Simulation summary

crystal & case & method & remark & result \\
\hline
a-WO₃ surface (4.1 OH nm⁻²) representing the native oxide of tungsten & reaction O-H* + HfCp(NMe2)3 → O-Hf(C5H5)(NMe2)2* + HNMe2 (HfCp(NMe2)3 = (cyclopentadienyl)tris(dimethylamido)hafnium), 1.46 nm² supercell & HSE06-D3(BJ)//r²SCAN+rVV10 & not checked against measurements; one patch of a glass that a learned potential made & ΔEr for forming the adsorbed products from the non-interacting reactants -2.51 eV; reaction energy from the separated reactants to the separated products -1.72 eV; energy cost of desorbing the volatile by-product 0.79 eV \\
elementary step RuO₃* → RuO₂* + O* on C-covered Ru(0001) with 3.9 preadsorbed C atoms per nm² & surface cell area 1.02 nm² & r²SCAN+rVV10//rev-vdW-DF2 & this method puts whole depositions too far uphill; the layer rearranges into a higher form than its reference, and a lower one may exist; an adsorbed state may be short-lived; the search may have missed a lower arrangement of the layer & ΔE of reaction with adsorbates at infinite separation -0.59 eV \\
reaction RhCp(CO)* → Rh(CO)* + (Cp)* on Al/Rh-terminated RhAl(110) & - & r²SCAN+rVV10//rev-vdW-DF2 & this method puts whole depositions too far uphill & ΔE of reaction with adsorbates at infinite separation 0.68 eV \\
amorphous Si3N4 with 4.3 NH2 and 4.3 NH per nm² & reaction N-H* + Mo(NMe2)4 → N-Mo(NMe2)3* + HNMe2 (Mo(NMe2)4 = tetrakis(dimethylamido)molybdenum) at a full inhibitor layer of acetylacetone (enol) (bound by Hacac + NH2* → C5H7O2* + NH3; 3.4 per nm²), less one molecule per cell,, 1.16 nm² cell & optB88-vdW//r²SCAN+rVV10 & not checked against measurements; its edge-sharing tetrahedra may be unusually reactive; its electronic state is in doubt; one patch of a glass that a learned potential made; the slab has a lower form & ΔEr for forming the adsorbed products from the non-interacting reactants 1.28 eV \\